Simulation summary

rSCAN predicts that Sr2ZrSnO6 (I4/m) (+0.75% biaxial strain in the (001) plane) has an average electron effective mass of 0.52 m_e.